Formula; Symmetry; System; Method; Remark; Result
SrGeS3; #221; -; HSE06; -; mean density of states in a window of roughly ±0.4 eV centred on EF 0.361 states/eV per atom
YZr5Zn6 (001); #71; t_film = 21.2 Å; WC; doubtful: it includes the strain energy of another functional's geometry; E_surf 2.05 J m-2